Calculated properties

- monoclinic La3Co2Sn4 (C2/m, No. 12): r2SCAN meta-GGA Curie-Weiss temperature θCW -120 K
- VCrC (P3m1): r2SCAN meta-GGA Curie-Weiss temperature θCW -3.9 K
- pentlandite-type Co8RhS8: r2SCAN meta-GGA (remark: The state that began with all its spins parallel has lost its moments, and lies 2.2 meV per spin above this order in r2SCAN, which is far less than parallel spins do in the model. So its spins don't follow the model, and none of these values can be relied on) Curie-Weiss temperature θCW -366 K
- tetragonal EuCo2Si2 (I4/mmm, No. 139): r²SCAN+U Curie-Weiss temperature θCW 27 K
- monoclinic V2RuIr (P21/m, No. 11): r2SCAN meta-GGA Curie-Weiss temperature θCW 53 K
- orthorhombic Tl2MnCrS4 (Fddd, No. 70): r2SCAN meta-GGA Curie-Weiss temperature θCW -106 K, width of the magnon spectrum 85 meV
- beta-manganese dioxide: r2SCAN meta-GGA Curie-Weiss temperature θCW -196 K [experiment: Curie-Weiss temperature -783 K (β (rutile), single crystal, Curie-Weiss fit above the Néel temperature, magnetic susceptibility)]
- hexagonal Ti3Fe2Sn3 (P-62m, No. 189): r2SCAN meta-GGA Curie-Weiss temperature θCW -114 K, width of the magnon spectrum 350 meV, maximum spin-wave velocity 110 km/s, lowest spin-wave speed c_min 77 km/s
- orthorhombic TaCrCo (Imma, No. 74): r2SCAN meta-GGA Curie-Weiss temperature θCW 149 K
- orthorhombic TaV5S2 (Immm, No. 71): r2SCAN meta-GGA Curie-Weiss temperature θCW 6.6 K
- orthorhombic NaFe3O5 (Pnnm, No. 58): r2SCAN meta-GGA Curie-Weiss temperature θCW -1230 K
- tetragonal Ti5InGa2 (I4/mcm, No. 140): r2SCAN meta-GGA (remark: With all its spins parallel, the crystal lies 5.2 meV per spin above this order in r2SCAN, which is far more than in the model. So its spins don't follow the model, and none of these values can be relied on) Curie-Weiss temperature θCW 438 K
- hexagonal TiFeP (P-62m, No. 189): r2SCAN meta-GGA Curie-Weiss temperature θCW 83 K
- ScZr3Co2 (Pmc21): r2SCAN meta-GGA Curie-Weiss temperature θCW 47 K, width of the magnon spectrum 435 meV, maximum spin-wave velocity 83 km/s, lowest spin-wave speed c_min 42 km/s
- orthorhombic Sc6Fe2Co (Immm, No. 71): r2SCAN meta-GGA Curie-Weiss temperature θCW 739 K
- tetragonal BaLaTi2O6 (P4/mmm, No. 123): r2SCAN meta-GGA Curie-Weiss temperature θCW 46 K
- orthorhombic LaMn2C2 (Fddd, No. 70): r2SCAN meta-GGA Curie-Weiss temperature θCW -750 K
- rhombohedral ZrTi4Se8 (R-3m, No. 166): r2SCAN meta-GGA Curie-Weiss temperature θCW -41 K
- Fe3AlC (R-3m): r2SCAN meta-GGA (remark: The state that began with all its spins parallel lies 82 meV per spin above this order in r2SCAN, which is far less than in the model. So its spins don't follow the model, and none of these values can be relied on) Curie-Weiss temperature θCW 22 K
- rhombohedral TlVF2 (R-3m, No. 166): r2SCAN meta-GGA Curie-Weiss temperature θCW -39 K
- tetragonal TiNbGe (P4/nmm, No. 129): r2SCAN meta-GGA Curie-Weiss temperature θCW -28 K
- orthorhombic Ti3Pd2Al3 (Immm, No. 71): r2SCAN meta-GGA Curie-Weiss temperature θCW 139 K
- hexagonal V3WS6 (P6322, No. 182): r2SCAN meta-GGA Curie-Weiss temperature θCW -321 K
- tetragonal VP2 (vanadium diphosphide) (I4/mcm, No. 140): r2SCAN meta-GGA Curie-Weiss temperature θCW -91 K